First-principles data

compound, case, theory, remark, transition level above valence band of β-Ga2O3 (+2/0) [eV]
an O vacancy near the interface of amorphous Al2O3 on β-Ga2O3(-201), "0.8 Å into the β-Ga2O3 from interface 2, at a site bonded to 3 Ga", r²SCAN, one site in one model; includes a wider rearrangement of the stack; the same calculation in HSE06 missed its lab check, 2.16